| formula | symmetry | case | method | remark | result | measured |
|---|---|---|---|---|---|---|
| In₄NPBi₂ | P3m1 | at 2 GPa | GGA-PBEsol | - | (V − V0)/V0 -6.199 % | - |
| POI₃ | Pmn2₁ | +1.5% uniaxial deformation along [001], cell otherwise fixed | DD-RSH-CAM | doubtful: the differences between the cells may be largely numerical noise or rounding | theoretical Eg 4.44 eV | - |
| CsRbH2 | P4/mmm | -2.4% biaxial strain in the (110) plane | GGA-PBEsol | - | energy difference ΔE with respect to the unstrained lattice 3.368 meV atom⁻¹; average in-plane stress (tensile positive) -0.928 GPa | - |
| C₂H₈CdI₂N₄Te₂ | P2₁/c | - | SevenNet-l3i5+D3(BJ) (machine-learned potential) | - | K0 11 GPa | - |
| BN | F-43m | - | RS-DDH | - | theoretical Eg 6.29 eV | band gap = 6.4 eV (zincblende, 300 K, indirect) |
| YLuK2F8 | P4/mmm | - | r²SCAN | doubtful: it includes the strain energy of another functional's geometry | heat of formation -3.96 eV per atom | - |
| RhCuSn3 | I4mm | - | DFT-LDA | - | theoretical Eg 0.00 eV | - |
| 3R-CuAlO₂ | - | uniaxial strain ∥ [1-100]: +1% | HSE | - | average lateral strain -0.180 % | - |
| ordered Mg₀.₁Cd₀.₃Zn₀.₆S | Pm | - | GGA-PBEsol | - | me* 0.16 m0 | - |
| TlGaF6 | R-3 | -1.5% biaxial strain in the (0001) plane | revM06 | - | theoretical Eg 7.32 eV | - |
| C₂H₅Cl | P2₁/c | - | HSE06+D3(BJ) | - | theoretical Eg 7.36 eV | - |
| BaLa5Te8 | I-4 | - | HSE | - | theoretical Eg 0.00 eV | - |
| Fe₃CoMn₂ | C2/m | - | CHGNet 0.3.0 (machine-learned potential) | - | average volume per atom 10.5 Å^3/atom | - |
| ScBiS₃ | R3c | - | vdW-DF2 | - | theoretical minimum vertical band gap 1.621 eV | - |
| Mn2FeGa | F-43m | - | HSE | doubtful: it includes the strain energy of another functional's geometry | heat of formation 0.33 eV per atom | - |
| AlTa₂Nb₄ | C2/m | - | PET-OMat-S (machine-learned potential) | - | heat of formation -0.05 eV per atom | - |